First-principles data

At the transition-state theory on ωB97M-V//r2SCAN+rVV10 level, tetrakis(dimethylamido)hafnium adsorbed on amorphous HfO2 slab terminated by 6.7 F per nm² (1.19 nm² cell) (remark: not checked against measurements; one patch of a glass that a learned potential made; the slab has a lower form) shows an Arrhenius Ea for molecular desorption at 250 °C of 2.87 eV, a common logarithm of k_des in s⁻¹ for the molecularly adsorbed species leaving intact at 150 °C of -11.0, a common logarithm of k_des in s⁻¹ for the molecularly adsorbed species leaving intact at 250 °C of -4.4, a common logarithm of k_des in s⁻¹ for the molecularly adsorbed species leaving intact at 350 °C of 0.0 and a common logarithm of k_des in s⁻¹ for the molecularly adsorbed species leaving intact at 450 °C of 3.2.

At the transition-state theory on rev-vdW-DF2//r2SCAN+rVV10 level, bis(ethylcyclopentadienyl)ruthenium adsorbed on a full inhibitor layer of phenol (bound by phenol + OH* → C6H5O* + H2O; 4.1 per nm²), less one molecule per cell, on OH-terminated amorphous SiO2 (4.1 OH nm⁻²) (1.45 nm² cell) (remark: not checked against measurements; one patch of a glass that a learned potential made; the slab has a lower form; with estimated vibrations) shows an Arrhenius Ea for molecular desorption at 250 °C of 0.66 eV, a common logarithm of k_des in s⁻¹ for the molecularly adsorbed species leaving intact at 150 °C of 10.4, a common logarithm of k_des in s⁻¹ for the molecularly adsorbed species leaving intact at 250 °C of 11.9 and a common logarithm of k_des in s⁻¹ for the molecularly adsorbed species leaving intact at 350 °C of 12.9.

At the transition-state theory on optB88-vdW//r2SCAN+rVV10 level, methoxo(methyl)bis(methylcyclopentadienyl)hafnium adsorbed on a full inhibitor layer of aniline (bound by aniline → C6H6N* + ½ H2; 2.7 per nm²) on pristine W(110) (1.48 nm² cell) (remark: not checked against measurements; with estimated vibrations) shows an Arrhenius Ea for molecular desorption at 250 °C of 1.07 eV, a common logarithm of k_des in s⁻¹ for the molecularly adsorbed species leaving intact at 150 °C of 6.0, a common logarithm of k_des in s⁻¹ for the molecularly adsorbed species leaving intact at 250 °C of 8.5 and a common logarithm of k_des in s⁻¹ for the molecularly adsorbed species leaving intact at 350 °C of 10.1.

According to transition-state theory on optB88-vdW//r2SCAN+rVV10, RuO4 adsorbed on a full inhibitor layer of 1-octanethiol (bound by OctSH → C8H17S* + ½ H2; 5.7 per nm²) on pristine Ru(0001) (1.57 nm² cell) (remark: not checked against measurements; it binds more strongly between the inhibitors; the adsorbed precursor is ionized, so this holds only at about one per cell; with estimated vibrations) has an Arrhenius Ea for molecular desorption at 250 °C of 0.67 eV, a common logarithm of k_des in s⁻¹ for the molecularly adsorbed species leaving intact at 150 °C of 7.4, a common logarithm of k_des in s⁻¹ for the molecularly adsorbed species leaving intact at 250 °C of 9.0 and a common logarithm of k_des in s⁻¹ for the molecularly adsorbed species leaving intact at 350 °C of 10.0.

At the transition-state theory on r2SCAN+rVV10 level, MoF6 adsorbed on a full inhibitor layer of pyridine (bound by pyridine → C5H4N* + ½ H2; 4.6 per nm²) on pristine Mo(110) (1.54 nm² cell) (remark: not checked against measurements; each molecule is taken to wait as the bound ion; the adsorbed precursor is ionized, so this holds only at about one per cell; with estimated vibrations) shows an Arrhenius Ea for molecular desorption at 400 °C of 2.27 eV, a lg(A/s⁻¹) for desorption of the undissociated molecule, T = 400 °C of 15.3, a common logarithm of k_des in s⁻¹ for the molecularly adsorbed species leaving intact at 250 °C of -6.6, a common logarithm of k_des in s⁻¹ for the molecularly adsorbed species leaving intact at 400 °C of -1.7 and a common logarithm of k_des in s⁻¹ for the molecularly adsorbed species leaving intact at 550 °C of 1.4.

At the transition-state theory on r2SCAN+rVV10 level, MoCl5 adsorbed on TiN(111):F (one F in each N site of the next layer to grow) (0.93 nm² cell) (remark: not checked against measurements) shows an Arrhenius Ea for molecular desorption at 250 °C of 0.74 eV, a lg(A/s⁻¹) for desorption of the undissociated molecule, T = 250 °C of 17.0, a common logarithm of k_des in s⁻¹ for the molecularly adsorbed species leaving intact at 150 °C of 8.1, a common logarithm of k_des in s⁻¹ for the molecularly adsorbed species leaving intact at 250 °C of 9.8, a common logarithm of k_des in s⁻¹ for the molecularly adsorbed species leaving intact at 350 °C of 10.9 and a common logarithm of k_des in s⁻¹ for the molecularly adsorbed species leaving intact at 450 °C of 11.7.